{"compound": "hydroxylated hexagonal La2O3(0001) (10.0 OH/nm²)", "system": "Cl atom (in Cl3Zr; bonded to Zr, and to La of the surface; accepting 2 H bonds from O; one of 2 alike) of the adsorbed product of the step O-H* + ZrCl4 → O-ZrCl3* + HCl, surface coverage 0.83 nm⁻²", "method": "r2SCAN ΔSCF on r2SCAN+rVV10 geometries", "remark": "not checked against measurements; one of several forms of this termination; the surface is metastable, as it has a lower form; the product may have lower forms; a little less sure, as it converged slowly", "core-level Cl 2p3/2 binding-energy shift (relative to Cl bonded to Zr in gaseous ZrCl4) [eV]": -3.75, "final-state (screening) part of the Cl 2p3/2 shift (relative to Cl bonded to Zr in gaseous ZrCl4) [eV]": -1.02}
{"compound": "clean Ta(110) surface", "system": "Cl atom (bonded to 4 Ta of the surface; one of 2 alike) of the adsorbed product of the step TiCl3* → TiCl2* + Cl* (earlier: TiCl4 dissociates at its bond to Cl), surface coverage 0.81 nm⁻²", "method": "RPBE ΔSCF on r2SCAN+rVV10 geometries", "remark": "not checked against measurements; may be in another magnetic state; the product may have lower forms", "core-level Cl 2p3/2 binding-energy shift (relative to Cl bonded to Ti in gaseous TiCl4, after adding the adsorbate-free surface's work function) [eV]": -1.35}
{"compound": "bare C54-TiSi2(001)", "system": "Cl atom (in CH3AlCl2; bonded to Al, and to Ti of the surface; one of 2 alike) of reacted AlMeCl2 (inserted into a surface bond), coverage 0.64 per nm²", "method": "PBEsol ΔSCF on r2SCAN+rVV10 geometries", "remark": "not checked against measurements; the thin slab distorts; the surface is metastable, as it has a lower form; other products may be lower", "core-level Cl 2p3/2 binding-energy shift (relative to Cl bonded to Al in gaseous AlMeCl2, after adding the adsorbate-free surface's work function) [eV]": -2.85}
{"compound": "clean bixbyite In2O3(111) surface", "system": "Cl atom (in Cl3Ti; bonded to Ti; one of 2 alike) of reacted TiCl4 (split into Cl3Ti (on In and O) and Cl (on In)), surface coverage 0.56 nm⁻²", "method": "PBEsol ΔSCF on r2SCAN+rVV10 geometries", "remark": "not checked against measurements; other products may be lower", "core-level Cl 2p3/2 binding-energy shift (relative to Cl bonded to Ti in gaseous TiCl4) [eV]": -2.50}
{"compound": "clean MgO(100) surface", "system": "Cl atom (bonded to Ta) of intact adsorbed TaCl5, surface coverage 0.71 nm⁻²", "method": "HSE06 ΔSCF on r2SCAN+rVV10 geometries", "remark": "not checked against measurements; a bond of the surface opens", "core-level Cl 2p3/2 binding-energy shift (relative to Cl bonded to Ta in gaseous TaCl5, a mean over 5 such atoms) [eV]": -3.06}
{"compound": "anatase TiO2(001) hydroxylated to 4.7 terminal OH groups/nm²", "system": "Cl atom (bonded to Si, and to Ti of the surface; one of 2 alike) of intact adsorbed SiHCl3, surface coverage 0.78 nm⁻²", "method": "PBEsol ΔSCF on r2SCAN+rVV10 geometries", "remark": "not checked against measurements; the real surface's full reconstruction is left out", "core-level Cl 2p3/2 binding-energy shift (relative to Cl bonded to Si in gaseous SiHCl3) [eV]": -2.02}
{"compound": "bare monoclinic-phase HfO2 (001) substrate", "system": "Cl atom (bonded to Si; Cl-Si 2.03 Å; one of 2 alike) of intact adsorbed Si2Cl6, surface coverage 0.95 nm⁻²", "method": "r2SCAN ΔSCF on r2SCAN+rVV10 geometries", "remark": "not checked against measurements; the surface is metastable, as it has a lower form; at best metastable, as a reacted form is lower", "core-level Cl 2p3/2 binding-energy shift (relative to Cl bonded to Si in gaseous Si2Cl6) [eV]": -1.55, "initial-state part of the Cl 2p3/2 shift (relative to Cl bonded to Si in gaseous Si2Cl6) [eV]": -0.47, "final-state (screening) part of the Cl 2p3/2 shift (relative to Cl bonded to Si in gaseous Si2Cl6) [eV]": -1.08}
{"compound": "clean wurtzite ZnO(10-10)", "system": "Cl atom (in Cl2Ti; bonded to Ti, and to Zn of the surface) of the adsorbed product of the step TiCl3* → TiCl2* + Cl* (earlier: TiCl4 dissociates at its bond to Cl), surface coverage 0.75 nm⁻²", "method": "r2SCAN ΔSCF on r2SCAN+rVV10 geometries", "remark": "not checked against measurements; the product may have lower forms", "core-level Cl 2p3/2 binding-energy shift (relative to Cl bonded to Ti in gaseous TiCl4) [eV]": -2.22, "initial-state part of the Cl 2p3/2 shift (relative to Cl bonded to Ti in gaseous TiCl4) [eV]": -1.05, "final-state (screening) part of the Cl 2p3/2 shift (relative to Cl bonded to Ti in gaseous TiCl4) [eV]": -1.17}
{"compound": "a-SiO2 with OH coverage of 4.1 nm⁻²", "system": "Cl atom (bonded to Ta; Cl-Ta 2.33 Å; one of 4 alike) of intact adsorbed TaCl5, surface coverage 0.69 nm⁻²", "method": "PBEsol ΔSCF on r2SCAN+rVV10 geometries", "remark": "not checked against measurements; one small patch, and a learned potential made the glass; the surface is metastable, as it has a lower form", "core-level Cl 2p3/2 binding-energy shift (relative to Cl bonded to Ta in gaseous TaCl5, a mean over 5 such atoms) [eV]": -1.47}
{"compound": "Si0.5Ge0.5(100)-(2×1), with one H on each dimer atom", "system": "Cl atom (in Cl3Ti; bonded to Ti; one of 3 alike) of the adsorbed product of the step Si-H* + TiCl4 → Si-TiCl3* + HCl, coverage 0.82 per nm²", "method": "r2SCAN ΔSCF on r2SCAN+rVV10 geometries", "remark": "not checked against measurements; one random arrangement of the alloy; the product may have lower forms; less sure, as electrons probably drifted into a level that the hole pulls down", "core-level Cl 2p3/2 binding-energy shift (relative to Cl bonded to Ti in gaseous TiCl4) [eV]": -2.20, "final-state (screening) part of the Cl 2p3/2 shift (relative to Cl bonded to Ti in gaseous TiCl4) [eV]": -1.76}
{"compound": "clean Co(0001) surface", "system": "Cl atom (bonded to W, and to Co of the surface) of intact adsorbed WCl5, surface coverage 1.19 nm⁻²", "method": "r2SCAN ΔSCF on r2SCAN+rVV10 geometries", "remark": "not checked against measurements", "core-level Cl 2p3/2 binding-energy shift (relative to Cl bonded to H in gaseous HCl, after adding the adsorbate-free surface's work function) [eV]": -3.60, "initial-state part of the Cl 2p3/2 shift (relative to Cl bonded to H in gaseous HCl, after adding the adsorbate-free surface's work function) [eV]": 0.65, "final-state (screening) part of the Cl 2p3/2 shift (relative to Cl bonded to H in gaseous HCl, after adding the adsorbate-free surface's work function) [eV]": -4.25}
{"compound": "β-Si3N4 (0001) facet functionalized with NH2 at 6.0/nm² and NH at 6.0/nm²", "system": "Cl atom (in Cl4H3N2Si2; bonded to Si; one of 4 alike) of the adsorbed product of the step N-Si(SiCl3)Cl2* + N2H4 → N-Si(SiCl3)Cl(NHNH2)* + HCl (earlier: Si2Cl6 binds at N-H and loses Cl as HCl; SiCl3 = trichlorosilyl), surface coverage 0.67 nm⁻²", "method": "PBEsol ΔSCF on r2SCAN+rVV10 geometries", "remark": "not checked against measurements; the product may have lower forms", "core-level Cl 2p3/2 binding-energy shift (relative to Cl bonded to Si in gaseous Si2Cl6) [eV]": -1.84}
{"compound": "clean In0.5Ga0.5As(110) surface", "system": "Cl atom (bonded to As of the surface) of reacted Cl2 (split into Cl (on In) and Cl (on As)), surface coverage 0.69 nm⁻²", "method": "HSE06 ΔSCF on r2SCAN+rVV10 geometries", "remark": "not checked against measurements; the alloy is an ordered stand-in; other products may be lower", "core-level Cl 2p3/2 binding-energy shift (relative to Cl bonded to Cl in gaseous Cl2) [eV]": -4.35}
{"compound": "clean Pd(111) surface", "system": "Cl atom (in Cl3Si; bonded to Si; one of 2 alike) of reacted Si2Cl6 (split into Cl3Si (on Pd), 2 × Cl (on Pd) and ClSi (on Pd)), surface coverage 0.95 nm⁻²", "method": "RPBE ΔSCF on r2SCAN+rVV10 geometries", "remark": "not checked against measurements; other products may be lower", "core-level Cl 2p3/2 binding-energy shift (relative to Cl bonded to Si in gaseous Si2Cl6, after adding the adsorbate-free surface's work function) [eV]": -2.95}
{"compound": "hydroxylated (010) surface of β-Ga2O3 with OH densities of 5.8 nm⁻² (terminal) and 5.8 nm⁻² (bridging)", "system": "Cl atom (in Cl3Ti; bonded to Ti; accepting an H bond from O) of the adsorbed product of the step O-H* + TiCl4 → O-TiCl3* + HCl, surface coverage 0.73 nm⁻²", "method": "PBEsol ΔSCF on r2SCAN+rVV10 geometries", "remark": "not checked against measurements; the product may have lower forms", "core-level Cl 2p3/2 binding-energy shift (relative to Cl bonded to Ti in gaseous TiCl4) [eV]": -2.10}
{"compound": "hydroxylated m-ZrO2(-111) at a bridging OH coverage of 4.5 nm⁻²", "system": "Cl atom (bonded to Cl, and to Zr of the surface; accepting an H bond from O) of intact adsorbed Cl2, surface coverage 0.75 nm⁻²", "method": "PBEsol ΔSCF on r2SCAN+rVV10 geometries", "remark": "not checked against measurements; at best metastable, as a reacted form is lower; a bond of the surface opens; less sure, as electrons probably drifted into a level that the hole pulls down", "core-level Cl 2p3/2 binding-energy shift (relative to Cl bonded to Cl in gaseous Cl2) [eV]": -4.42}
{"compound": "bare CoSi2(111), ending in a Si-Co-Si trilayer", "system": "Cl atom (bonded to Si and Co of the surface) of reacted WOCl4 (split into Cl2OW (on Co and Si), Cl (on Si) and Cl (on Co and Si)), coverage 0.91 per nm²", "method": "PBEsol ΔSCF on r2SCAN+rVV10 geometries", "remark": "not checked against measurements; other products may be lower", "core-level Cl 2p3/2 binding-energy shift (relative to Cl bonded to W in gaseous WOCl4, after adding the adsorbate-free surface's work function) [eV]": -2.03}
{"compound": "clean Ru(0001) surface", "system": "Cl atom (bonded to Ta, and to 2 Ru of the surface; one of 2 alike) of intact adsorbed TaCl5, surface coverage 0.99 nm⁻²", "method": "PBEsol ΔSCF on r2SCAN+rVV10 geometries", "remark": "not checked against measurements", "core-level Cl 2p3/2 binding-energy shift (relative to Cl bonded to Ta in gaseous TaCl5, a mean over 5 such atoms, after adding the adsorbate-free surface's work function) [eV]": -1.75}
{"compound": "Ir(111) with one fcc-bound O atom per four top-layer Ir atoms (2×2 periodicity)", "system": "Cl atom (bonded to Ta; Cl-Ta 2.28 Å; one of 2 alike) of intact adsorbed TaCl5, surface coverage 0.98 nm⁻²", "method": "PBEsol ΔSCF on r2SCAN+rVV10 geometries", "remark": "not checked against measurements; at best metastable, as a reacted form is lower; a bond of the surface opens", "core-level Cl 2p3/2 binding-energy shift (relative to Cl bonded to Ta in gaseous TaCl5, a mean over 5 such atoms, after adding the adsorbate-free surface's work function) [eV]": -2.00}
{"compound": "bare InAs(110)", "system": "Cl atom (bonded to In of the surface) of the adsorbed product of the step HfCl4 → HfCl3* + Cl*, coverage 0.64 per nm²", "method": "PBEsol ΔSCF on r2SCAN+rVV10 geometries", "remark": "not checked against measurements; the product may have lower forms", "core-level Cl 2p3/2 binding-energy shift (relative to Cl bonded to Hf in gaseous HfCl4) [eV]": -3.70}
{"compound": "Si(100)-(2×1), with one OH and one H on each dimer, and every OH on the same side of the row", "system": "Cl atom (in a molecule with no bond to the surface; bonded to 3 F) of intact adsorbed ClF3, coverage 0.85 per nm²", "method": "r2SCAN ΔSCF on r2SCAN+rVV10 geometries", "remark": "not checked against measurements; the surface is metastable, as it has a lower form; at best metastable, as a reacted form is lower; less sure, as electrons probably drifted into a level that the hole pulls down; a charge-transfer final state, so the main line may lie higher; functionals disagree widely", "core-level Cl 2p3/2 binding-energy shift (relative to Cl bonded to 3 F in gaseous ClF3) [eV]": -5.62, "final-state (screening) part of the Cl 2p3/2 shift (relative to Cl bonded to 3 F in gaseous ClF3) [eV]": -4.45}
{"compound": "clean NiSi(010) (Pnma setting, b the shortest axis)", "system": "Cl atom (in Cl3Ta; bonded to Ta, and to Ni of the surface; one of 2 alike) of reacted TaCl5 (split into Cl3Ta (on Ni and Si) and 2 × Cl (on Si)), surface coverage 0.89 nm⁻²", "method": "r2SCAN ΔSCF on r2SCAN+rVV10 geometries", "remark": "not checked against measurements; the thin slab distorts; the surface is metastable, as it has a lower form; other products may be lower", "core-level Cl 2p3/2 binding-energy shift (relative to Cl bonded to Ta in gaseous TaCl5, a mean over 5 such atoms, after adding the adsorbate-free surface's work function) [eV]": -2.00, "initial-state part of the Cl 2p3/2 shift (relative to Cl bonded to Ta in gaseous TaCl5, a mean over 5 such atoms, after adding the adsorbate-free surface's work function) [eV]": 0.18, "final-state (screening) part of the Cl 2p3/2 shift (relative to Cl bonded to Ta in gaseous TaCl5, a mean over 5 such atoms, after adding the adsorbate-free surface's work function) [eV]": -2.18}
{"compound": "clean Rh(111) surface", "system": "Cl atom (in Cl4W; bonded to W) of the adsorbed product of the step WCl5 → WCl4* + Cl*, surface coverage 1.01 nm⁻²", "method": "r2SCAN ΔSCF on r2SCAN+rVV10 geometries", "remark": "not checked against measurements; the product may have lower forms", "core-level Cl 2p3/2 binding-energy shift (relative to Cl bonded to H in gaseous HCl, after adding the adsorbate-free surface's work function) [eV]": -4.03, "initial-state part of the Cl 2p3/2 shift (relative to Cl bonded to H in gaseous HCl, after adding the adsorbate-free surface's work function) [eV]": 0.03, "final-state (screening) part of the Cl 2p3/2 shift (relative to Cl bonded to H in gaseous HCl, after adding the adsorbate-free surface's work function) [eV]": -4.06}
{"compound": "clean Ni(111) surface", "system": "Cl atom (in ClMoO2; bonded to Mo) of the adsorbed product of the step MoO2Cl2 → MoO2Cl* + Cl*, surface coverage 1.20 nm⁻²", "method": "PBEsol ΔSCF on r2SCAN+rVV10 geometries", "remark": "not checked against measurements; the product may have lower forms", "core-level Cl 2p3/2 binding-energy shift (relative to Cl bonded to Mo in gaseous MoO2Cl2, after adding the adsorbate-free surface's work function) [eV]": -2.80}